According to r2SCAN, GaCd2CuTe4 (Pmn21) has a formation energy from the elements of -0.44 eV atom⁻¹.

At the PBEsol level, FeSi (Pm-3m) shows a formation energy from the elements of -0.62 eV atom⁻¹. When FeSi (P213) is measured, the formation enthalpy is -80.6 kJ/mol (298 K).